Calculated properties

The (10-10) surface of Ti3Co2Au3 in P-62m (11.8 Å film) was studied in EAM (force field), where its surface energy equals 1.51 J/m2.
Experimentally, SnO2 (cassiterite, P42/mnm) has a formation enthalpy of -577.63 kJ/mol (298 K). SnO2 in Pnma was studied in GGA-PBEsol, where its energy of formation equals -1.64 eV/atom.
La5InSe4 in I4/m was studied in GGA-PBEsol, where its density of states within about 0.2 eV of the Fermi level equals 0.495 states/eV per atom, its shear modulus (Hill average) equals 33.11 GPa, its Young's modulus (Hill average) equals 85.39 GPa, its elastic constant C11 equals 147.1 GPa, its elastic constant C12 equals 37.95 GPa and its elastic constant C13 equals 17.68 GPa.
Within GGA-PBEsol, Y2Pd3AuZn10 in Cm is found to have a density of 8.392 g/cm³, a mean distance to the nearest neighbour of 2.590 Å, a lattice constant a of 10.52 Å, a lattice constant b of 7.659 Å, a lattice constant c of 7.030 Å and a β of the conventional cell of 109.7 °.
Within GGA-PBEsol, the (110) surface of Cu8Ge in I4/mmm (10.7 Å film) is found to have a work function of 4.66 eV.
Within r2SCAN meta-GGA, PtPd2Cu(001) surface in Cmcm (slab thickness = 5.7 Å) is found to have a mean distance to the nearest neighbour of 2.625 Å, a distance between the film's outermost nuclei of 3.894 Å and a shortest distance between two atoms of 2.544 Å.
Within r2SCAN+D3(BJ), Ce incorporated on the Sr sublattice in tetragonal SrCuO2 (1 of 8 replaced) (remark: doubtful) is found to have a substitution energy of -3.20 eV.
Mo2C in Pnnm was studied in r2SCAN+SOC, where its density of states within about 0.2 eV of the Fermi level equals 0.543 states/eV per atom.
Within r2SCAN+SOC, Y incorporated on the Pd sublattice in delafossite PdCoO2 (1 of 7 replaced) is found to have a substitution energy of -3.99 eV.
Y incorporated on the Zr sublattice (12-fold site) in Zr5Te4 in I4/m (1 of 15 replaced) was studied in r2SCAN meta-GGA, where its lattice constant a equals 10.94 Å, its lattice constant c equals 3.873 Å, its mean distance from the doped site to its 12 nearest neighbours equals 3.212 Å and its change in volume per atom equals 1.229 %.
Within EV93, MgAu2Sn in P4/mmm is found to have a density of states within about 0.4 eV of the Fermi level of 0.330 states/eV per atom.
A neutral Cd-site vacancy (site 8 of 8) in Cd8SSe7 in P3m1 (48-atom cell, μ_i = μ_i(pure element)) was studied in DFT-LDA (remark: doubtful: it includes the strain energy of another functional's geometry), where its defect formation energy equals 3.92 eV.